{"compound": "cubic Ba₂CmReO₆", "space_group": "No. 225", "method": "HSE06", "calculated energy gap [eV]": 0.54}
{"compound": "orthorhombic Ba₅In₂", "space_group": "No. 72", "method": "r2SCAN", "calculated energy gap [eV]": 0.00}
{"compound": "monoclinic WNi₄Pt₃", "space_group": "No. 12", "method": "r2SCAN", "calculated energy gap [eV]": 0.00}
{"compound": "monoclinic K₂BaI₄", "space_group": "No. 12", "method": "HSE06", "calculated energy gap [eV]": 4.51}
{"compound": "orthorhombic SrCo₂SbN", "space_group": "No. 63", "method": "r2SCAN", "calculated energy gap [eV]": 0.00}
{"compound": "monoclinic TlCuAsBr₆", "space_group": "No. 5", "method": "HSE06", "calculated energy gap [eV]": 1.46}
{"compound": "rhombohedral Ra₂PI", "space_group": "No. 166", "method": "r²SCAN+rVV10", "calculated energy gap [eV]": 1.46}
{"compound": "triclinic C₁₁H₁₄N₄O₂", "space_group": "No. 1", "method": "r²SCAN+rVV10", "calculated energy gap [eV]": 4.82}